Relaxed structures from a DFT study of these cases:
- the reaction Sc* + TMEDA(g) → Sc(TMEDA)* (TMEDA = tetramethylethylenediamine) at a top Sc atom (originally bonded to 6 F) on ScF3(100) at its sixfold site
- the reaction Sc(TMEDA)* + 3 F* → Sc vacancy + ScF3(TMEDA)(g) (TMEDA = tetramethylethylenediamine) at a top Sc atom (originally bonded to 6 F) on ScF3(100) at its sixfold site
- the reaction Sc* + 3 F* → Sc vacancy + ScF3(g) at a top Sc atom (originally bonded to 6 F) on ScF3(100) at its sixfold site
- the reaction Sc* + 3 F* + TMEDA(g) → Sc vacancy + ScF3(TMEDA)(g) (TMEDA = tetramethylethylenediamine) at a top Sc atom (originally bonded to 6 F) on ScF3(100) at its sixfold site
- the etch reaction ScF3(s) + TMEDA(g) → ScF3(TMEDA)(g) (TMEDA = tetramethylethylenediamine) of bulk ScF3 (Pm-3m)
- a top Sc atom (originally bonded to 6 F) carrying 1 TMEDA (TMEDA = tetramethylethylenediamine) on ScF3(100) at its sixfold site

They can include metastable forms and reference structures, such as a clean host or a free molecule. Learned potentials proposed many of the starting structures, and made any amorphous part.

A slab (C6F90H16N2Sc30), relaxed in r2SCAN+rVV10 with the first 35 atoms held:
144
Lattice="12.7155 0 0 0 12.7155 0 0 0 32.5" pbc="T T F"
F 8.837 1.39 6.002
F 1.21 3.934 6.002
F 6.298 6.477 6
F 11.379 9.02 6.001
F 3.749 11.561 6.002
Sc 8.912 1.263 7.825
Sc 1.282 3.806 7.824
Sc 6.368 6.349 7.822
Sc 11.455 8.892 7.823
Sc 3.825 11.435 7.824
F 10.866 0.598 7.906
F 0.639 1.844 7.917
F 3.237 3.141 7.907
F 5.725 4.387 7.915
F 8.323 5.684 7.906
F 10.812 6.931 7.918
F 0.694 8.227 7.903
F 3.183 9.474 7.919
F 5.78 10.771 7.904
F 8.268 12.017 7.918
F 4.487 0.663 8.087
F 6.963 1.904 8.101
F 9.573 3.205 8.089
F 12.049 4.447 8.099
F 1.943 5.748 8.091
F 4.419 6.989 8.096
F 7.029 8.292 8.088
F 9.506 9.533 8.1
F 12.117 10.835 8.087
F 1.877 12.076 8.102
Sc 0.005 0.001 8.293
Sc 5.091 2.544 8.293
Sc 10.177 5.087 8.293
Sc 2.548 7.63 8.292
Sc 7.634 10.173 8.293
F 8.987 1.12 9.96
F 1.335 3.694 10.02
F 6.441 6.233 9.965
F 11.529 8.735 9.962
F 3.872 11.359 10.013
F 12.665 0.149 10.203
F 5.01 2.694 10.203
F 10.093 5.26 10.206
F 2.422 7.767 10.2
F 7.56 10.345 10.205
Sc 8.904 1.267 11.904
F 6.995 1.88 11.918
Sc 6.363 6.359 11.915
F 4.443 6.976 11.931
Sc 11.453 8.883 11.905
F 9.534 9.516 11.936
F 12.078 10.801 11.898
F 4.444 0.649 12.035
F 9.518 3.187 11.956
Sc 1.273 3.798 12.024
F 12.053 4.428 11.993
F 1.897 5.73 12.04
F 6.993 8.28 11.965
Sc 3.829 11.438 11.996
F 1.89 12.049 12.09
F 10.806 0.639 12.166
F 0.652 1.86 12.228
F 3.202 3.183 12.246
F 5.755 4.459 12.205
F 8.263 5.746 12.205
Sc 2.552 7.62 12.247
F 3.202 9.528 12.158
F 5.745 10.817 12.221
F 8.299 12.079 12.246
Sc 12.709 12.692 12.226
Sc 5.102 2.542 12.254
Sc 10.174 5.076 12.263
F 10.829 6.995 12.254
F 0.631 8.276 12.261
Sc 7.645 10.166 12.255
F 8.885 1.455 13.981
F 1.144 3.875 14.018
F 6.264 6.574 13.986
F 11.315 9.168 13.964
F 3.793 11.527 14.048
F 5.4 2.403 14.183
F 10.141 4.946 14.218
F 2.735 7.57 14.192
F 7.753 9.983 14.217
F 12.524 12.439 14.205
F 3.224 3.14 15.741
Sc 11.445 8.892 15.85
Sc 8.879 1.289 15.886
Sc 6.364 6.395 15.895
F 0.604 8.292 15.933
F 0.57 1.813 15.987
Sc 3.836 11.447 16.044
F 8.312 12.106 15.995
Sc 1.316 3.789 16.093
F 5.772 4.517 16.066
F 1.939 5.712 16.084
F 8.226 5.747 16.113
F 10.828 7.039 16.078
F 3.181 9.56 16.093
F 5.734 10.81 16.078
F 1.873 12.043 16.083
F 4.439 0.627 16.207
F 12.088 4.422 16.187
Sc 12.688 12.673 16.204
F 10.731 0.562 16.346
Sc 5.074 2.578 16.265
F 9.554 3.093 16.322
Sc 10.197 5.07 16.348
Sc 2.542 7.605 16.287
F 9.62 9.526 16.33
Sc 7.662 10.177 16.325
F 7.063 1.856 16.358
F 4.53 7.008 16.389
F 7.016 8.228 16.359
F 12.086 10.719 16.434
F 1.537 3.52 17.927
H 2.13 0.738 18.14
F 4.946 2.71 18.105
F 2.251 7.823 18.111
F 10.106 5.206 18.181
F 7.614 10.454 18.16
H 1.788 10.703 18.174
N 3.737 11.398 18.41
N 0.198 0.028 18.515
H 0.179 2.152 18.511
H 3.749 9.276 18.476
H 5.365 10.054 18.497
H 11.289 1.378 18.622
C 1.655 0.058 18.85
H 4.156 0.746 18.79
C 4.336 10.111 18.845
C 2.313 11.391 18.84
H 5.55 12.383 18.776
C 12.329 1.328 18.939
H 12.58 10.694 18.978
H 11.142 11.72 18.992
C 4.505 12.474 19.073
C 12.201 11.676 19.247
H 1.768 0.516 19.839
H 2.26 10.956 19.846
H 4.343 10.067 19.941
H 12.368 1.408 20.03
H 4.446 12.359 20.163
H 12.308 11.822 20.328

A slab (C6F90H16N2Sc30), relaxed in r2SCAN+rVV10 with the first 35 atoms held:
144
Lattice="12.7155 0 0 0 12.7155 0 0 0 32.5" pbc="T T F"
F 8.837 1.39 6.002
F 1.21 3.934 6.002
F 6.298 6.477 6
F 11.379 9.02 6.001
F 3.749 11.561 6.002
Sc 8.912 1.263 7.825
Sc 1.282 3.806 7.824
Sc 6.368 6.349 7.822
Sc 11.455 8.892 7.823
Sc 3.825 11.435 7.824
F 10.866 0.598 7.906
F 0.639 1.844 7.917
F 3.237 3.141 7.907
F 5.725 4.387 7.915
F 8.323 5.684 7.906
F 10.812 6.931 7.918
F 0.694 8.227 7.903
F 3.183 9.474 7.919
F 5.78 10.771 7.904
F 8.268 12.017 7.918
F 4.487 0.663 8.087
F 6.963 1.904 8.101
F 9.573 3.205 8.089
F 12.049 4.447 8.099
F 1.943 5.748 8.091
F 4.419 6.989 8.096
F 7.029 8.292 8.088
F 9.506 9.533 8.1
F 12.117 10.835 8.087
F 1.877 12.076 8.102
Sc 0.005 0.001 8.293
Sc 5.091 2.544 8.293
Sc 10.177 5.087 8.293
Sc 2.548 7.63 8.292
Sc 7.634 10.173 8.293
F 8.978 1.137 9.97
F 1.358 3.705 9.982
F 6.424 6.211 9.969
F 11.506 8.807 10.021
F 3.913 11.309 9.954
F 12.621 0.131 10.206
F 4.972 2.716 10.203
F 10.119 5.229 10.207
F 2.478 7.75 10.209
F 7.555 10.332 10.203
Sc 8.911 1.262 11.937
F 7.001 1.958 11.871
Sc 1.299 3.802 11.934
Sc 6.381 6.351 11.919
F 7.049 8.25 11.922
Sc 3.812 11.45 11.898
F 1.917 12.129 11.864
F 4.509 0.629 11.985
F 9.628 3.158 11.963
F 12.124 4.503 12.018
F 1.983 5.701 12.049
F 4.478 7.033 12.004
Sc 11.449 8.892 12.006
F 9.543 9.58 12.046
F 12.143 10.794 12.074
F 10.792 0.549 12.181
F 0.599 1.927 12.187
F 3.18 3.125 12.233
F 5.693 4.475 12.234
F 8.26 5.659 12.205
F 10.772 6.997 12.211
F 0.634 8.205 12.216
F 3.146 9.56 12.194
Sc 7.623 10.166 12.249
F 5.69 10.768 12.203
F 8.222 12.087 12.226
Sc 5.118 2.537 12.256
Sc 10.195 5.068 12.263
Sc 2.559 7.63 12.258
Sc 0.012 12.711 12.261
F 8.676 1.505 13.937
F 1.239 3.878 14.022
F 6.356 6.555 13.991
F 3.652 11.648 13.954
F 11.397 8.989 14.063
F 5.229 2.407 14.221
F 10.262 4.95 14.226
F 2.657 7.54 14.223
F 7.561 9.94 14.194
F 0.4 12.562 14.199
F 11.059 1.04 14.927
Sc 9.181 1.21 15.823
F 8.385 12.07 15.806
Sc 1.375 3.824 15.927
Sc 6.412 6.399 15.9
Sc 3.701 11.545 15.862
F 3.24 3.185 16.128
F 5.837 4.501 16.121
F 8.284 5.757 16.134
F 10.862 7.008 16.115
F 0.65 8.347 16.097
Sc 11.417 8.929 16.063
F 3.163 9.647 16.134
F 5.596 10.877 16.065
F 11.937 10.911 16.11
Sc 12.463 0.138 16.151
F 9.503 9.496 16.226
F 4.425 0.622 16.296
F 7.229 1.825 16.285
Sc 5.29 2.512 16.343
F 9.66 3.105 16.294
F 12.226 4.446 16.313
Sc 10.235 5.059 16.339
F 1.951 5.69 16.308
F 4.532 6.977 16.25
Sc 2.586 7.672 16.318
Sc 7.576 10.246 16.274
F 1.833 12.127 16.28
F 0.67 1.973 16.374
F 6.969 8.245 16.385
F 10.563 0.437 17.124
H 0.628 10.088 17.989
F 7.601 10.538 18.104
F 5.129 2.622 18.174
F 10.182 5.195 18.189
F 2.577 7.824 18.168
H 0.469 7.566 18.433
N 11.615 8.991 18.416
H 11.534 6.88 18.544
H 11.039 11.548 18.506
H 1.958 11.501 18.648
N 0.127 12.576 18.565
H 2.112 0.549 18.684
H 0.167 1.952 18.834
C 12.19 7.692 18.847
H 9.769 10.011 18.793
C 12.599 10.057 18.786
H 9.71 8.257 18.872
H 11.275 1.221 18.989
C 11.99 11.44 19.022
C 1.519 12.418 19.032
C 10.316 9.13 19.113
C 12.329 1.093 19.209
H 0.411 9.731 19.69
H 12.274 7.68 19.941
H 11.791 11.569 20.094
H 1.551 12.393 20.128
H 10.466 9.158 20.199
H 12.468 1.033 20.294

A slab (C6F90H16N2Sc30), relaxed in r2SCAN+rVV10 with the first 35 atoms held:
144
Lattice="12.7155 0 0 0 12.7155 0 0 0 32.5" pbc="T T F"
F 8.837 1.39 6.002
F 1.21 3.934 6.002
F 6.298 6.477 6
F 11.379 9.02 6.001
F 3.749 11.561 6.002
Sc 8.912 1.263 7.825
Sc 1.282 3.806 7.824
Sc 6.368 6.349 7.822
Sc 11.455 8.892 7.823
Sc 3.825 11.435 7.824
F 10.866 0.598 7.906
F 0.639 1.844 7.917
F 3.237 3.141 7.907
F 5.725 4.387 7.915
F 8.323 5.684 7.906
F 10.812 6.931 7.918
F 0.694 8.227 7.903
F 3.183 9.474 7.919
F 5.78 10.771 7.904
F 8.268 12.017 7.918
F 4.487 0.663 8.087
F 6.963 1.904 8.101
F 9.573 3.205 8.089
F 12.049 4.447 8.099
F 1.943 5.748 8.091
F 4.419 6.989 8.096
F 7.029 8.292 8.088
F 9.506 9.533 8.1
F 12.117 10.835 8.087
F 1.877 12.076 8.102
Sc 0.005 0.001 8.293
Sc 5.091 2.544 8.293
Sc 10.177 5.087 8.293
Sc 2.548 7.63 8.292
Sc 7.634 10.173 8.293
F 8.933 1.188 9.971
F 1.345 3.777 10.017
F 6.425 6.246 9.972
F 11.524 8.851 9.981
F 3.84 11.364 9.97
F 12.704 0.035 10.212
F 5.053 2.655 10.214
F 10.069 5.124 10.202
F 2.467 7.717 10.213
F 7.582 10.303 10.204
Sc 8.914 1.275 11.922
Sc 6.362 6.359 11.922
Sc 3.817 11.44 11.919
F 4.386 0.662 12.04
F 0.737 1.868 12.033
Sc 1.279 3.803 12.004
F 4.426 6.927 11.994
F 10.882 6.954 11.977
F 6.937 8.294 12.018
Sc 11.45 8.896 11.956
F 9.511 9.497 12.034
F 10.83 0.695 12.064
F 6.982 1.846 12.075
F 9.469 3.211 12.075
F 12.053 4.373 12.077
F 1.844 5.749 12.142
F 3.26 9.518 12.143
F 12.008 10.841 12.103
F 5.742 10.88 12.114
F 3.223 3.255 12.201
F 5.801 4.434 12.201
F 8.276 5.793 12.196
F 0.672 8.349 12.202
F 1.885 12.003 12.162
F 8.325 12.077 12.192
Sc 12.713 0.009 12.276
Sc 5.094 2.544 12.271
Sc 10.18 5.1 12.25
Sc 2.547 7.629 12.276
Sc 7.632 10.18 12.26
F 9.013 1.331 14.001
F 6.265 6.488 13.997
F 11.295 8.677 13.97
F 3.88 11.463 13.994
F 1.238 3.736 14.069
F 12.627 0.394 14.214
F 5.164 2.433 14.24
F 10.217 5.173 14.211
F 2.681 7.622 14.244
F 7.577 10.134 14.221
F 12.433 10.786 14.925
Sc 8.995 1.342 15.911
Sc 6.378 6.396 15.905
Sc 11.578 9.167 15.864
Sc 3.868 11.406 15.897
F 9.644 9.674 16.045
Sc 1.259 3.699 16.074
F 8.251 5.785 16.099
F 1.954 12.006 16.131
F 8.3 12.193 16.125
F 0.619 1.776 16.216
F 7.129 1.936 16.222
F 3.186 3.093 16.194
F 9.629 3.195 16.184
F 12.11 4.445 16.171
F 5.766 4.503 16.187
F 1.944 5.625 16.164
F 0.684 8.373 16.156
F 5.725 10.828 16.238
Sc 12.673 12.434 16.178
F 4.445 0.554 16.296
Sc 5.147 2.527 16.345
Sc 10.24 5.266 16.307
F 4.533 6.98 16.34
F 10.922 7.21 16.286
F 7.023 8.245 16.276
F 3.256 9.563 16.296
Sc 7.71 10.215 16.345
F 10.804 0.566 16.415
Sc 2.552 7.578 16.357
F 11.912 10.723 17.203
H 2.059 1.364 18.06
F 10.063 5.136 18.149
F 5.174 2.491 18.197
F 2.449 7.538 18.21
F 7.808 10.285 18.183
H 12.276 2.465 18.283
N 1.179 3.763 18.443
H 0.836 5.848 18.465
H 2.384 11.762 18.518
N 0.525 0.042 18.553
H 12.075 4.848 18.588
H 0.972 10.683 18.611
C 1.297 1.282 18.836
H 3.171 3.066 18.786
H 2.959 4.82 18.754
C 0.453 2.553 18.904
C 0.398 4.944 18.884
C 1.394 11.626 18.95
H 11.306 0.734 19.09
C 2.512 3.878 19.072
H 11.559 11.711 19.248
C 12.02 12.685 19.387
H 1.821 1.149 19.792
H 0.117 2.72 19.936
H 0.441 5.016 19.977
H 1.506 11.602 20.039
H 2.409 3.898 20.164
H 12.272 0.103 20.446

A slab (C6F90H16N2Sc30), relaxed in r2SCAN+rVV10 with the first 35 atoms held:
144
Lattice="12.7155 0 0 0 12.7155 0 0 0 32.5" pbc="T T F"
F 8.837 1.39 6.002
F 1.21 3.934 6.002
F 6.298 6.477 6
F 11.379 9.02 6.001
F 3.749 11.561 6.002
Sc 8.912 1.263 7.825
Sc 1.282 3.806 7.824
Sc 6.368 6.349 7.822
Sc 11.455 8.892 7.823
Sc 3.825 11.435 7.824
F 10.866 0.598 7.906
F 0.639 1.844 7.917
F 3.237 3.141 7.907
F 5.725 4.387 7.915
F 8.323 5.684 7.906
F 10.812 6.931 7.918
F 0.694 8.227 7.903
F 3.183 9.474 7.919
F 5.78 10.771 7.904
F 8.268 12.017 7.918
F 4.487 0.663 8.087
F 6.963 1.904 8.101
F 9.573 3.205 8.089
F 12.049 4.447 8.099
F 1.943 5.748 8.091
F 4.419 6.989 8.096
F 7.029 8.292 8.088
F 9.506 9.533 8.1
F 12.117 10.835 8.087
F 1.877 12.076 8.102
Sc 0.005 0.001 8.293
Sc 5.091 2.544 8.293
Sc 10.177 5.087 8.293
Sc 2.548 7.63 8.292
Sc 7.634 10.173 8.293
F 8.976 1.209 10.035
F 1.349 3.679 9.967
F 6.459 6.228 9.972
F 11.52 8.841 9.99
F 3.886 11.327 9.969
F 12.69 0.337 10.182
F 5.038 2.669 10.216
F 9.971 4.976 10.194
F 2.451 7.764 10.209
F 7.58 10.315 10.205
F 12.118 10.852 11.533
F 10.885 6.932 11.606
Sc 1.268 3.763 11.91
Sc 6.384 6.365 11.916
F 4.46 6.971 11.919
Sc 3.829 11.427 11.913
F 4.451 0.64 12.026
Sc 8.934 1.311 12.011
F 12.09 4.421 12.013
F 1.914 5.691 12.031
F 6.996 8.287 11.999
Sc 11.47 8.901 12.007
F 1.914 12.038 11.99
F 6.995 1.914 12.089
F 9.547 9.566 12.11
F 0.665 1.862 12.217
F 3.185 3.18 12.188
F 9.559 3.222 12.158
F 5.759 4.454 12.214
Sc 10.216 5.166 12.232
F 3.221 9.521 12.215
Sc 7.651 10.196 12.243
F 5.727 10.829 12.157
F 8.273 12.109 12.209
Sc 12.706 12.633 12.169
F 10.823 0.603 12.265
Sc 5.096 2.544 12.268
F 8.287 5.793 12.272
Sc 2.561 7.597 12.25
F 0.668 8.255 12.297
F 10.965 7.862 13.821
F 11.852 10.057 13.83
F 1.216 3.874 13.999
F 6.206 6.514 13.994
F 3.783 11.582 14.008
F 8.87 1.365 14.078
F 10.328 5.121 14.219
F 2.78 7.45 14.204
F 7.503 10.102 14.203
F 0.216 12.618 14.186
F 5.034 2.473 14.251
Sc 11.469 8.908 15.41
F 0.652 8.31 15.758
Sc 1.243 3.806 15.895
Sc 6.327 6.4 15.896
F 9.627 9.57 15.889
Sc 3.869 11.439 15.904
F 10.855 0.612 16.052
Sc 8.921 1.341 16.054
F 8.211 5.777 16.117
F 3.251 9.572 16.097
F 8.314 12.125 16.1
F 0.635 1.881 16.201
F 7.02 1.956 16.207
F 9.604 3.213 16.209
F 5.705 4.518 16.17
F 1.896 5.649 16.245
Sc 0.013 12.606 16.163
F 4.412 0.593 16.319
F 3.085 3.155 16.277
Sc 10.207 5.227 16.322
F 10.915 7.132 16.311
Sc 2.508 7.635 16.288
F 6.968 8.241 16.256
Sc 7.72 10.167 16.27
F 5.721 10.859 16.295
Sc 5.074 2.566 16.353
F 12.141 4.408 16.352
F 4.487 6.983 16.397
F 12.088 10.739 16.383
F 1.97 12.01 16.407
H 11.436 1.851 18.125
F 2.249 7.861 18.102
F 7.947 10.146 18.118
H 10.11 12.162 18.13
F 5.122 2.575 18.211
F 10.115 5.158 18.175
N 8.955 1.159 18.426
N 12.609 0.167 18.5
H 6.849 1.064 18.534
H 1.118 1.891 18.539
H 7.669 12.188 18.466
H 1.999 0.359 18.612
C 10.095 0.291 18.822
C 11.437 1.025 18.839
H 8.086 3.017 18.848
H 9.84 3.068 18.817
C 7.708 0.482 18.86
C 1.108 0.884 18.95
H 0.753 11.015 18.944
H 11.708 11.002 18.904
C 8.988 2.467 19.115
C 12.575 11.582 19.205
H 11.602 1.458 19.833
H 9.892 12.594 19.819
H 7.692 0.425 19.955
H 1.122 0.951 20.043
H 8.994 2.32 20.203
H 12.557 11.735 20.29
